Calculated properties

When the reaction Sr-O + HCl → Sr-Cl + H-O of one molecule with one Sr-O bond in amorphous SrTiO3 (at one 2.44 Å bond picked for a low product, with the attacked Sr bonded to 7 O, and the leaving O to 1 Ti and 3 Sr at angles of 100°, 105° and 111° to the bond, in the product) is calculated with r²SCAN+rVV10 (remark: a learned potential made the glass; other bonds change too; the molecule splits at another bond first; the attacked bond doesn't fully break), the Bader charge of the attacked Sr is 1.62 e, the Bader charge of the leaving O is -1.34 e, the Bader charge of the molecule's Cl is -0.81 e and the Bader charge of the transferred H is 0.61 e.